DFT results

| compound | space group | case | theory | remark | result | lab value |
|---|---|---|---|---|---|---|
| fcc nickel | - | (001)-oriented surface, 21.1 Å thick | r2SCAN | - | work function 4.96 eV | work function = 5.22 eV ((001) face) |
| GaGeTe | R-3m | sheet, 2 layers | HSE06 | - | computed band gap 1.15 eV | - |
| Heusler MnCo2Si | Fm-3m, cubic | (110)-oriented surface, 3.9 Å thick | PBEsol | - | density of states within about 0.2 eV of the Fermi level 0.916 states/eV per atom; spin polarisation near the Fermi level 9.78 %; largest spin moment on one atom 3.143 μB | - |
| orthorhombic Sn2GeSiO8 | Cmm2, orthorhombic | neutral O vacancy (V_{O}) (site 2 of 4), 24-atom cell, μ_i = μ_i(pure element) | PBE+D3(BJ) | doubtful: it includes the strain energy of another functional's geometry | defect formation energy 3.79 eV | - |
| trigonal Hg2SSe | P3m1, trigonal | (11-20)-oriented surface, 6.4 Å thick | r2SCAN | - | mean distance to the nearest neighbour 2.538 Å; distance between the film's outermost nuclei 4.777 Å; shortest distance between two atoms 2.444 Å | - |
| CsCl-type rubidium iodide | - | S incorporated on the I sublattice (S_{I}), 1-in-16 replacement | PBEsol | doubtful: it includes the strain energy of another functional's geometry | substitution energy 2.92 eV | - |
| AuBe5-type ZrCu5 | - | neutral B interstitial (B_{i}), zirconium-rich, 24 atoms/cell | PBEsol | - | defect formation energy 1.27 eV | - |
| orthorhombic Ti2SiGe | Pmmm, orthorhombic | neutral Si vacancy (V_{Si}), 32-atom cell, μ_i = μ_i(pure element) | PBEsol | - | defect formation energy 2.10 eV | - |
| C49-titanium disilicide | - | (001)-oriented surface, 5.3 Å thick | PBEsol | - | work function 4.51 eV | TiSi2 (Fddd): work function = 3.95 eV |
| rhombohedral Al2NP | R3m, rhombohedral | (11-20)-oriented surface, 5.2 Å thick | PBEsol | - | ionization potential 5.22 eV | - |
| orthorhombic GaZrP2F | Amm2, orthorhombic | - | PET-MAD-S 1.6+D3(BJ) (machine-learned potential) | - | highest zone-centre vibration of the computed cell 438.3 cm⁻¹ | - |
| orthorhombic InGa4P5 | Imm2, orthorhombic | (100)-oriented surface, 4.0 Å thick | PBE | - | surface energy 0.53 J/m² | - |
| rhombohedral GaAl3AsSb3 | R3m, rhombohedral | (11-20)-oriented surface, 8.6 Å thick | r2SCAN+rVV10 | doubtful: it includes the strain energy of another functional's geometry | surface energy 0.72 J/m² | - |
| tetragonal La2Sb | I4/mmm, tetragonal | Pb incorporated on the Sb sublattice (Pb_{Sb}), 1-in-10 replacement | LDA | - | lattice constant a 4.531 Å; lattice constant c 17.95 Å; mean distance from the doped site to its 9 nearest neighbours 3.337 Å; change in volume per atom 0.501 % | - |
| rhombohedral Fe4Co | R-3m, rhombohedral | (0001)-oriented surface, 4.1 Å thick | PBE | - | mean distance to the nearest neighbour 2.302 Å; distance between the film's outermost nuclei 3.084 Å; shortest distance between two atoms 2.269 Å | - |
| monoclinic GaAlNP | Cm, monoclinic | (010)-oriented surface, 3.5 Å thick | PBEsol | - | electron affinity 3.17 eV | - |
| TaWS2Se2 | P3m1 | Nb substituting for Ta, 1 in 4 | PBE+D3(BJ) | - | lattice constant a 3.289 Å; lattice constant c 12.34 Å; mean distance from the doped site to its 6 nearest neighbours 2.518 Å; change in volume per atom -0.127 % | - |
| akimotoite (magnesium metasilicate) | R-3, rhombohedral | (11-20)-oriented surface, 4.7 Å thick | r2SCAN | - | surface energy 1.45 J/m² | - |
| triclinic Bi3SbSTe5 | P1, triclinic | neutral Bi vacancy (V_{Bi}) (site 2 of 3), 30-atom host supercell | PBE+D3(BJ) | doubtful: the moment doesn't fit the electron count, so bands are partly filled on this k-mesh | net spin moment of the cell 0.636 μB; largest spin moment on one atom 0.098 μB | - |
| rhombohedral ZnIn2GeO6 | R-3, rhombohedral | Bi incorporated on the Ge sublattice (Bi_{Ge}), 1-in-4 replacement | PBEsol | doubtful | net spin moment of the cell 0.482 μB; largest spin moment on one atom 0.079 μB | - |
| MnP-type platinum monogermanide | - | (001)-oriented surface, 15.2 Å thick | r2SCAN | - | mean distance to the nearest neighbour 2.483 Å; distance between the film's outermost nuclei 14.45 Å; shortest distance between two atoms 2.439 Å | - |
| orthorhombic Mn3Pd2Au | Cmmm, orthorhombic | - | MACE-MPA-0 (machine-learned potential) | doubtful: it relaxed to a cell whose proportions differ from the given one's by over 8% | bulk modulus 136 GPa | - |
| monoclinic GeSi2O6 | C2, monoclinic | - | PBEsol | - | mean distance from Si to its 4 nearest neighbours 1.628 Å | - |
| Nb4SeSTe6 | - | sheet | PBE | doubtful | work function 5.12 eV | - |